At the r2SCAN+U level, Cu3(AsO4)2 (space group P-1) shows a maximum on-site magnetic moment of 0.74 Bohr magnetons, a μ_0M_s of 0.00 T and an E(lowest non-FM order) − E(FM) of -13 meV per magnetic atom.

According to r2SCAN+rVV10, Ca3Al2O6 (space group R-3) has a bulk modulus B of 116 GPa.

According to HSE, PbBi2Nb2O9 (space group I4/mmm) has a formation energy from the elements of -1.95 eV atom⁻¹.

At the r²SCAN level, orthorhombic Cu6Ho3Sn5 (space group Immm) shows a ħω_p (r²SCAN) of 3.40 eV, a line resistivity at 8 nm linewidth and 300 K (square cross-section, r2SCAN) of 38.9 μΩ-cm, a phonon-limited electrical resistivity at 77 K from the Ziman formula of 6.08 μΩ-cm, a Drude momentum relaxation time at room temperature calculated with r²SCAN of 14.1 fs, a r2SCAN phonon-limited TCR at room temperature of 0.346 % per K and a ratio of the largest to the smallest principal resistivity calculated with r2SCAN of 2.16.

At the r²SCAN level, the (301) tetragonal Au4Mn surface (space group I4/m) shows a specific surface energy of 1.13 J/m².

According to r2SCAN, from the optical spectrum, tetragonal Cu2Ge2Tm (space group I4/mmm) has a free-carrier plasma frequency ωp of 4.73 eV.

At the r²SCAN level, monoclinic Fe2Ni5Zr2 (space group C2/m) shows a net magnetic moment μ of 0.67 μ_B/atom.

According to the bands' velocities (r2SCAN, with PBEsol's spin-orbit correction), HfNi2B2 (space group I4/mmm) has a r2SCAN plasma energy including any spin-orbit correction of 4.83 eV.